Computed values

Compound & Case & Method & Remark & Result \\
\hline
a-HfO$_{2}$ with a surface OH coverage of 6.7 per nm² & reaction [C2H2N3]* + HfCl4 → Cl* + [C2H2N3]HfCl3* at a full inhibitor layer of 1,2,4-triazole (bound by triazole + OH* → C2H2N3* + H2O; 4.2 per nm²), surface cell area 1.19 nm² & HSE06-D3(BJ)//r²SCAN+rVV10 & not checked against measurements; one patch of a glass that a learned potential made & reaction energy to the adsorbed products, relative to the separated reactants -1.64 eV \\
bare W(110) surface & reaction Ru(tmm)(CO)3 → Ru(tmm)(CO)2* + CO* (Ru(tmm)(CO)3 = tricarbonyl(trimethylenemethane)ruthenium) at a full inhibitor layer of aniline (bound by aniline → C6H6N* + ½ H2; 2.7 per nm²), lateral cell area 1.48 nm², under 10 Pa of gas & transition-state theory on r²SCAN+rVV10 & not checked against measurements; with estimated vibrations & Arrhenius activation energy for reaction from the adsorbed state (250 °C) 0.09 eV; log10 of the pre-exponential factor for the reaction from the adsorbed state in s⁻¹ at 250 °C 10.4; common logarithm of the forward reaction rate coefficient (per second, from the adsorbed state) at 250 °C 9.6; log10 of the reverse rate constant in s⁻¹ at 250 °C 4.2; log10 of the gross forward rate per site in s⁻¹ at 250 °C, not corrected for the reverse reaction 2.1 \\
bare Cu(110) surface & reaction Ru(EtCp)2 → C14H17Ru* + H* (by C-H scission; Ru(EtCp)2 = bis(ethylcyclopentadienyl)ruthenium) at a full inhibitor layer of (dimethylamino)trimethylsilane (bound by SiMe3(NMe2) → SiC5H14N* + ½ H2; 1.9 per nm²), surface cell area 1.08 nm² & r²SCAN+rVV10 & not checked against measurements & transition-state energy referenced to the reactants at infinite separation 1.09 eV; ΔE‡ (from the adsorbed state) 1.93 eV; change in transition-state energy on inhibition, inhibited minus uninhibited, most favourable site on each surface 1.53 eV; reaction energy to the adsorbed products, relative to the separated reactants 0.04 eV \\
bare TiN(100) slab & Mo(CO)6 adsorbed on a full inhibitor layer of pivalic acid (bound by tBuCOOH → C5H9O2* + ½ H2; 3.9 per nm²), surface cell area 1.78 nm² & r²SCAN+rVV10 & its electronic state is in doubt; the reference layer relaxed to a lower form & smallest separation between an O atom of the molecule and an H atom of an inhibitor 2.58 Å; Mo height of the precursor above the pristine layer's top heavy atom 3.7 Å; Bader charge of the adsorbate -0.02 e \\
amorphous SiO2 with 4.1 OH per nm² & reaction O-H* + CoCp(CO)2 → O-Co(CO)2* + CpH (CoCp(CO)2 = dicarbonyl(cyclopentadienyl)cobalt) at a full inhibitor layer of (dimethylamino)trimethylsilane (bound by SiMe3(NMe2) + H* → SiC3H9* + C2H7N; 2.8 per nm²), less one molecule per cell,, 1.45 nm² cell & r²SCAN+rVV10 & not checked against measurements; one patch of a glass that a learned potential made; the slab has a lower form & transition-state energy referenced to the reactants at infinite separation 1.60 eV; ΔE‡ (from the adsorbed state) 2.24 eV; change in transition-state energy on inhibition, inhibited minus uninhibited, most favourable site on each surface 0.48 eV; reaction energy to the adsorbed products, relative to the separated reactants 0.72 eV; net reaction energy with reactants and products at infinite separation 1.75 eV \\
bare Ru(0001) surface & reaction [C2H3O2]* + Ru(PhEt)(Et-chd) → [C2H3O2]Ru(PhEt)* + Et-chd (Ru(PhEt)(Et-chd) = (1-ethyl-1,4-cyclohexadiene)(ethylbenzene)ruthenium) at a full inhibitor layer of acetic acid (bound by AcOH → C2H3O2* + ½ H2; 7.6 per nm²), less one molecule per cell,, lateral cell area 1.57 nm², under 10 Pa of gas & transition-state theory on r²SCAN+rVV10 & not checked against measurements; from a constrained structure, not a true saddle; with estimated vibrations & log10 of the reaction probability at 250 °C -20.9 \\